Within r²SCAN, LaPdPt4 in F-43m is found to have a field gradient Vzz (La) of 0.00 ×10²¹ V/m² and a field gradient Vzz (Pd) of 0.00 ×10²¹ V/m².
BaSrSn$_{3}$ in Cmcm was studied in r²SCAN, where its states at the Fermi level equals 0.34 per eV per atom.
Within r²SCAN, BaMgPdGa in R3m is found to have a resistivity times mean free path along worst axis of 39.4 ×10⁻¹⁶ Ω m².
La$_{6}$Pt$_{2}$Sn in Immm was studied in r²SCAN, where its states at the Fermi level equals 0.93 per eV per atom.